Within r²SCAN, BiNi2S (space group Pmma) is found to have a median-to-maximum ratio of the plasma frequencies along the three principal axes of 0.52, an α_sol (flat surface) of 53 %, a visible light transmission (VLT) at 200 nm film thickness of 0.00 %, a quasi-static Q_LSPR (−ε_1/ε_2) at 555 nm of 0.00, a R(555 nm) of 44 % and a reflectance difference between polarizations at 555 nm of 19 points. Within r2SCAN+rVV10, InNi2Dy (space group Pmma) is found to have a median-to-maximum ratio of the plasma frequencies along the three principal axes of 0.95, an α_sol (flat surface) of 39 %, a visible light transmission (VLT) at 200 nm film thickness of 0.00 %, a quasi-static Q_LSPR (−ε_1/ε_2) at 555 nm of 0.14, a R(555 nm) of 54 % and a reflectance difference between polarizations at 555 nm of 8 points. Cd2Zr4O (space group C2/m) was studied in r²SCAN, where its median-to-maximum ratio of the plasma frequencies along the three principal axes equals 0.63, its α_sol (flat surface) equals 45 %, its visible light transmission (VLT) at 200 nm film thickness equals 0.00 %, its quasi-static Q_LSPR (−ε_1/ε_2) at 555 nm equals 0.05, its R(555 nm) equals 52 % and its reflectance difference between polarizations at 555 nm equals 5 points. Sn2TlLa (space group P4/mmm) was studied in r2SCAN+rVV10, where its median-to-maximum ratio of the plasma frequencies along the three principal axes equals 1, its α_sol (flat surface) equals 27 %, its visible light transmission (VLT) at 200 nm film thickness equals 0.00 %, its quasi-static Q_LSPR (−ε_1/ε_2) at 555 nm equals 0.78, its R(555 nm) equals 69 % and its reflectance difference between polarizations at 555 nm equals 4 points. Cu4Pr2CaP4 (space group P-3m1) was studied in r²SCAN (remark: only rough, in a semimetal), where its median-to-maximum ratio of the plasma frequencies along the three principal axes equals 1. Zr6MgO12 (space group R-3) was studied in r2SCAN+rVV10, where its median-to-maximum ratio of the plasma frequencies along the three principal axes equals 1, its α_sol (flat surface) equals 82 %, its visible light transmission (VLT) at 10 nm film thickness equals 91 %, its quasi-static Q_LSPR (−ε_1/ε_2) at 1064 nm equals 0.00, its R(1064 nm) equals 21 % and its reflectance difference between polarizations at 1064 nm equals 7 points. CoBi2O6 (space group P321) was studied in r²SCAN, where its median-to-maximum ratio of the plasma frequencies along the three principal axes equals 1, its α_sol (flat surface) equals 70 %, its visible light transmission (VLT) at 10 nm film thickness equals 55 %, its quasi-static Q_LSPR (−ε_1/ε_2) at 633 nm equals 0.00, its R(633 nm) equals 32 % and its reflectance difference between polarizations at 633 nm equals 8 points. GaCr5 (space group Cmmm) was studied in r²SCAN (remark: only rough, in a semimetal), where its median-to-maximum ratio of the plasma frequencies along the three principal axes equals 0.48. Bi3RhRb (space group I4mm) was studied in r2SCAN+rVV10, where its median-to-maximum ratio of the plasma frequencies along the three principal axes equals 1, its α_sol (flat surface) equals 46 %, its visible light transmission (VLT) at 10 nm film thickness equals 26 %, its quasi-static Q_LSPR (−ε_1/ε_2) at 633 nm equals 0.00, its R(633 nm) equals 53 % and its reflectance difference between polarizations at 633 nm equals 6 points. Within r²SCAN, Al2MgSi2 (space group P-3m1) is found to have a median-to-maximum ratio of the plasma frequencies along the three principal axes of 0.94, an α_sol (flat surface) of 52 %, a visible light transmission (VLT) at 10 nm film thickness of 14 %, a quasi-static Q_LSPR (−ε_1/ε_2) at 633 nm of 0.00, a R(633 nm) of 49 % and a reflectance difference between polarizations at 633 nm of 6 points. Au2CuAsSe4 (space group I-4) was studied in r²SCAN, where its median-to-maximum ratio of the plasma frequencies along the three principal axes equals 1, its α_sol (flat surface) equals 62 %, its visible light transmission (VLT) at 10 nm film thickness equals 35 %, its quasi-static Q_LSPR (−ε_1/ε_2) at 633 nm equals 0.00, its R(633 nm) equals 35 % and its reflectance difference between polarizations at 633 nm equals 6 points. Within r²SCAN, MnW2VB4 (space group Pmm2) is found to have a median-to-maximum ratio of the plasma frequencies along the three principal axes of 0.92, an α_sol (flat surface) of 41 %, a visible light transmission (VLT) at 200 nm film thickness of 0.00 %, a quasi-static Q_LSPR (−ε_1/ε_2) at 555 nm of 0.00, a R(555 nm) of 54 % and a reflectance difference between polarizations at 555 nm of 4 points.